Simulation summary

tetragonal (P42/nmc) phase of Hf0.5Zr0.5O2 doped with Ca on 6.25% of cation sites, with 3.12% of the O sites vacant for charge compensation, in-plane lattice fixed to the polar phase's (111) plane at -2% biaxial strain, most stable orientation of this phase, one Hf15Zr15Ca2O62 special quasirandom structure | r2SCAN+rVV10 (remark: not checked against measurements; the tetragonal cell is distorted, and is tetragonal only on average) | mean electronic dielectric constant 4.77
Y,Nb-codoped polar orthorhombic HfO2 (Pca2₁) with 12.5% Y and 12.5% Nb on the cation sites, fully relaxed, single Hf24Y4Nb4O64 SQS | r2SCAN (remark: not checked against measurements) | mean electronic dielectric constant 4.85
tetragonal (P42/nmc) phase of Hf0.5Zr0.5O2 doped with Er on 6.25% of cation sites, with 1.56% of the O sites vacant for charge compensation, in-plane lattice fixed to the polar phase's (111) plane at +2% biaxial strain, most stable orientation of this phase, one Hf15Zr15Er2O63 special quasirandom structure | LDA (remark: not checked against measurements; the tetragonal cell is distorted, and is tetragonal only on average) | mean electronic dielectric constant 5.26
3.12 cat.% Al + 3.12 cat.% Ga co-doped tetragonal ZrO2 (P42/nmc) with compensating O vacancies on 1.56% of O sites, fully relaxed, single Zr30AlGaO63 SQS | HSE06 (remark: not checked against measurements) | mean electronic dielectric constant 4.64
tetragonal (P42/nmc) ZrO2 with Mg on 3.12% of the cation sites and W on 3.12% of the cation sites, stress-free, one quasi-random Zr30MgWO64 cell | r2SCAN+rVV10 (remark: not checked against measurements) | mean electronic dielectric constant 5.07
tetragonal (P42/nmc) HfO2 co-doped with 6.25 at.% Sc and 3.12 at.% W (cation basis), fully relaxed, single Hf29Sc2WO64 SQS | LDA (remark: not checked against measurements) | mean electronic dielectric constant 5.28
3.12 cat.% Gd + 3.12 cat.% Ga co-doped tetragonal Hf0.5Zr0.5O2 (P42/nmc) with compensating O vacancies on 1.56% of O sites, fully relaxed, single Hf15Zr15GdGaO63 SQS | LDA (remark: not checked against measurements) | mean electronic dielectric constant 5.32
La-doped polar orthorhombic Hf0.5Zr0.5O2 (Pca2₁) with La on 12.5% of cation sites and charge-compensating vacancies on 3.12% of O sites, fully relaxed, single Hf14Zr14La4O62 SQS | r2SCAN (remark: not checked against measurements) | mean electronic dielectric constant 4.78
Sr-doped polar orthorhombic HfO2 (Pca2₁) with Sr on 3.12% of cation sites and charge-compensating vacancies on 1.56% of O sites, fully relaxed, single Hf31SrO63 SQS | PBEsol (remark: not checked against measurements) | mean electronic dielectric constant 5.08
Yb-doped m-Hf0.5Zr0.5O2 (P21/c), 12.5 cat% Yb, with 3.12% compensating O vacancies, fully relaxed, single Hf14Zr14Yb4O62 SQS | PBEsol (remark: not checked against measurements) | mean electronic dielectric constant 4.94
gadolinium and silicon co-doped monoclinic ZrO2 (P21/c) on 12.5% and 6.25% of cation sites respectively, with 3.12% of O sites vacant for charge compensation, fully relaxed, single Zr26Gd4Si2O62 SQS | r2SCAN (remark: not checked against measurements) | mean electronic dielectric constant 4.58
tetragonal (P42/nmc) phase of ZrO2 doped with La on 6.25% of cation sites, with 1.56% of the O sites vacant for charge compensation, in-plane lattice fixed to the polar phase's (001) plane at 0% biaxial strain, most stable orientation of this phase, one Zr30La2O63 special quasirandom structure | r2SCAN+rVV10 (remark: not checked against measurements) | mean electronic dielectric constant 5.02
Ga-doped m-Hf0.75Zr0.25O2 (P21/c), 6.25 cat% Ga, with 1.56% compensating O vacancies, fully relaxed, single Hf23Zr7Ga2O63 SQS | LDA (remark: not checked against measurements) | mean electronic dielectric constant 5.00
tetragonal (P42/nmc) HfO2 with Y on 12.5% of the cation sites and compensating vacancies on 3.12% of the O sites, clamped to the polar phase's (001) plane at 0% biaxial strain, in its own lowest orientation, one quasi-random Hf28Y4O62 cell | r2SCAN (remark: not checked against measurements; the tetragonal cell is distorted, and is tetragonal only on average) | mean electronic dielectric constant 4.55
undoped tetragonal HfO2 (P42/nmc) with charge-uncompensated vacancies on 3.12% of O sites, epitaxially matched to polar-phase (111) at 0% in-plane biaxial strain, oriented to minimize its own energy, Hf32O62 cell | LDA (remark: not checked against measurements) | mean electronic dielectric constant 5.67
Pca2₁ HfO2 with Si on 12.5% of cation sites, the dopants filling neighbouring cation planes one after another along a, fully relaxed Hf28Si4O64 supercell | LDA (remark: not checked against measurements) | mean electronic dielectric constant 5.02